Computed values

When LaBiRuAlO₆ [R3] (P = 12 GPa) is calculated with r²SCAN, the average volume per atom is 11.0 Å3/atom.
When MnFe₂In intermetallic [Fm3̄m] is calculated with GGA-PBEsol, the lattice constant a is 5.880 Å, the D_calc is 9.197 g/cm³ and the average nearest-neighbor distance is 2.546 Å.
We ran HSE on B₂NP [Pmn2₁] (P = 12 GPa) and found that its calculated minimum vertical band gap is 1.573 eV.
When Ga3AlPAs3 [Pmm2] (-1.5% biaxial strain in the (001) plane) is calculated with GGA-PBEsol (remark: doubtful), the εs is 13.7.